DFT results

| Compound | System | Theory | Remark | Energy barrier measured from the isolated adsorbed reactants [eV] |
|---|---|---|---|---|
| surface reaction Ir(CH2CHCH2)3(ads) + H(ads) → Ir(CH2CHCH2)2(ads) + CH3CHCH2(ads) on Ir(100) | - | rev-vdW-DF2 | this method missed its lab check; only an estimate, as no saddle converged | 0.38 |
| reaction Ni(iPr-dad)2* + O* → Ni(CH3CH(CH3)NCHCHNC(CH3)CH3)(iPr-dad)* + OH* on Ni(111) | iPr-dad: 1,4-diisopropyl-1,4-diazabutadiene | rev-vdW-DF2 | this method missed its lab check | 1.01 |
| reaction NiCl2* + Al* → AlCl* + NiCl* on Al-terminated Ni2Al3(10-11) | - | optB88-vdW//rev-vdW-DF2 | the same calculation in rev-vdW-DF2 missed its lab check; the saddle is only one stage's, and another may be higher; DFT didn't follow the whole path | 0.77 |
| reaction RuF5* + B* → RuF4* + BF* on Ru(0001) precovered with 23.6 B per nm² | periodic surface cell of 1.02 square nanometres | RPBE//rev-vdW-DF2 | the surface itself rearranges; the layer rearranges into a higher form than its reference, and a lower one may exist; an adsorbed state may be short-lived; it may split as it lands; the layer has a lower arrangement that the search missed; the search may have missed a lower arrangement of the layer; only an estimate, as no saddle converged; the top lies below the separated reactants or products | -0.01 |
| the reaction Mo(N(CH3)2)4* + O* → Mo(CH3NCH2)(N(CH3)2)3* + OH* on Mo(321) precovered with 10.8 O per nm² | 1.67 nm² cell | r²SCAN+rVV10//rev-vdW-DF2 | the same calculation in rev-vdW-DF2 missed its lab check on clean surfaces' barriers; the layer rearranges into a higher form than its reference, and a lower one may exist | 1.28 |
| reaction Hf(NH2)CpCl3* + H* → Hf(NH2)CpCl2* + HCl* on Hf/N-terminated HfN(100) | - | r²SCAN+rVV10//rev-vdW-DF2 | the same calculation in rev-vdW-DF2 missed its lab check; a reactant or product has no intact minimum | 3.69 |
| Si3H8* + F* → SiH3SiH2SiH2* + HF* on Si-terminated NbSi2(10-12) with a F precoverage of 16.3 per nm² | periodic surface cell of 1.53 square nanometres | optB88-vdW//rev-vdW-DF2 | the same calculation in rev-vdW-DF2 missed its lab check on clean surfaces' barriers; the surface itself rearranges; the layer rearranges into a lower form than its reference; it may split as it lands; the layer rearranges into a higher form than its reference, and a lower one may exist; the layer has a lower arrangement that the search missed; may include a further rebuilding of the surface | 2.10 |
| the reaction cyclo[CH2CHCHCH2CHCHCHCH]* + O* → cyclo[CH2CHCHCHCHCHCHCH]* + OH* on Rh(100) | - | RPBE//rev-vdW-DF2 | - | 1.14 |
| reaction ZrI4* + Al* → ZrI3* + AlI* on Al-terminated D023-ZrAl3(110) | - | RPBE//rev-vdW-DF2 | the saddle is only one stage's, and another may be higher; DFT didn't follow the whole path | 0.62 |